Calculations on substitutional Co on the Ga site (Co<sub>Ga</sub>) in monoclinic AgGaSe<sub>4</sub>Zn<sub>2</sub> (#6) (1 in 4) with DFT-r2SCAN yield a substitution energy E<sub>sub</sub> of 1.09 eV. Calculations on substitutional W on the Ni site (W<sub>Ni</sub>) in B2 nickel monoaluminide (#221) (1 in 16) with SOGGA yield a substitution energy E<sub>sub</sub> of 2.61 eV. Calculations on substitutional Ca on the Mg site (Ca<sub>Mg</sub>) in tetragonal MgMnSn (#129) (1 in 8) with DFT-r2SCAN yield a substitution energy E<sub>sub</sub> of -0.64 eV. With PET-OMAD-S (machine-learned potential), we obtain for substitutional Mg on the Ti site (Mg<sub>Ti</sub>) in cubic TiW<sub>7</sub> (#229) (1 in 4) a substitution energy E<sub>sub</sub> of 2.39 eV. With DFT-PBEsol, we obtain for substitutional Cu on the Co site (Cu<sub>Co</sub>) in tetragonal CoErIn<sub>5</sub> (#123) (1 in 4) (remark: doubtful) a substitution energy E<sub>sub</sub> of 0.08 eV. Calculations on substitutional Se on the Cl site (Se<sub>Cl</sub>) (site 2 of 2) in orthorhombic ordered CsCl<sub>0.75</sub>Br<sub>0.25</sub> (#65) (1 in 12) with MACE-MPA-0 (machine-learned potential) yield a substitution energy E<sub>sub</sub> of 2.52 eV. Calculations on substitutional La on the Y site (La<sub>Y</sub>) (site 3 of 3) in tetragonal AgMg<sub>4</sub>Y<sub>5</sub> (#123) (1 in 20) with PET-OMat-S (machine-learned potential) yield a substitution energy E<sub>sub</sub> of 0.10 eV. Calculations on substitutional As on the Se site (As<sub>Se</sub>) in a sheet of SbScSeTe<sub>2</sub> (1 in 4) with DFT-HSE06 (remark: doubtful: it includes the strain energy of another functional's geometry) yield a substitution energy E<sub>sub</sub> of 2.03 eV. With BEEF-vdW, we obtain for substitutional Cr on the Ti site (Cr<sub>Ti</sub>) in monoclinic Au<sub>4</sub>Ti (#12) (1 in 6) (remark: doubtful: it includes the strain energy of another functional's geometry) a substitution energy E<sub>sub</sub> of 1.14 eV. Calculations on substitutional In on the Ge site (In<sub>Ge</sub>) in monoclinic ordered Sn<sub>0.4</sub>Ge<sub>0.2</sub>Si<sub>0.4</sub> (#12) (1 in 6) with DFT-r2SCAN yield a substitution energy E<sub>sub</sub> of 0.64 eV. Calculations on Fe substituting for Rh in RhAs3 (Im-3) (1 in 8) with DFT-HSE06 (remark: doubtful: it includes the strain energy of another functional's geometry) yield a substitution energy E<sub>sub</sub> of 2.58 eV. Calculations on substitutional W on the Ta site (W<sub>Ta</sub>) in hexagonal ditantalum nitride (#162) (1 in 18) with DFT-PBEsol yield a substitution energy E<sub>sub</sub> of 1.28 eV. Calculations on substitutional Ge on the Si site (Ge<sub>Si</sub>) in trigonal Si<sub>3</sub>Zr<sub>5</sub> (#162) (1 in 18) with DFT (LDA) (remark: doubtful: it includes the strain energy of another functional's geometry) yield a substitution energy E<sub>sub</sub> of 0.03 eV. Calculations on substitutional Bi on the As site (Bi<sub>As</sub>) (site 1 of 2) in orthorhombic As<sub>4</sub>La<sub>5</sub>S (#69) (1 in 12) with DFT-r2SCAN yield a substitution energy E<sub>sub</sub> of 1.64 eV. Calculations on substitutional Zn on the Al site (Zn<sub>Al</sub>) (14-fold site) in orthorhombic Al<sub>2</sub>CuIr (#67) (1 in 24) with DFT-HSE06 (remark: doubtful) yield a substitution energy E<sub>sub</sub> of 0.49 eV. With DFT-PBEsol, we obtain for substitutional Cr on the Mn site (Cr<sub>Mn</sub>) in cubic MnNi<sub>3</sub>S<sub>4</sub> (#215) (1 in 4) a substitution energy E<sub>sub</sub> of -0.07 eV.